{"compound": "Pd5Ni7", "system": "(100) film, about 12 Å thick ({10-12} on the underlying hexagonal axes), with Fe for the outermost Pd", "method": "GGA-PBEsol", "average nearest-neighbor distance ⟨d_NN⟩ [Å]": 2.457, "z_max − z_min of the atomic positions [Å]": 10.05, "nearest-neighbour distance from a substitution site to the rest of the slab [Å]": 2.358}
{"compound": "TaPd3", "space_group": "P63/mmc", "method": "r²SCAN", "bulk elastic modulus [GPa]": 227}
{"compound": "ordered Mg2.5Zn0.5Ag2", "space_group": "P4/mmm", "system": "(110) slab, film thickness 9.4 Å", "method": "HSE", "computed band-gap energy [eV]": 0.00}
{"compound": "L12 Ir3Ti", "space_group": "Pm-3m", "system": "(111) slab, film thickness 11.1 Å", "method": "HSE", "computed band-gap energy [eV]": 0.00}
{"compound": "alpha-silver metavanadate", "system": "(001) slab, film thickness 5.3 Å", "method": "GGA-PBEsol", "surface energy per unit area [J/m2]": 0.40}
{"compound": "AlMgNi2", "space_group": "Fm-3m", "system": "neutral C_i defect, 32-atom host supercell, chemical potentials taken from the elemental phases", "method": "HSE", "remark": "doubtful: it includes the strain energy of another functional's geometry", "E_f [eV]": 2.24}
{"compound": "C3NNb4Ru4", "space_group": "I4mm", "method": "r2SCAN+SOC", "volume [Å^3/atom]": 12.2}
{"compound": "LaO8P2Ti", "space_group": "C2", "system": "N_O defect (site 4 of 4), 1/32 substitution", "method": "PBEsol+DMFT", "largest screened d-shell local moment in the paramagnetic phase [μB]": 0.986, "maximum instantaneous local moment of a d shell [μB]": 1.337}